| crystal | space group | functional | mixing energy relative to Sc₂AsSe and Sc₂PSe in the R3̄m structure [meV atom⁻¹] |
|---|---|---|---|
| Sc₄AsPSe₂ | #10 | SevenNet-0 (machine-learned potential) | -0.739 |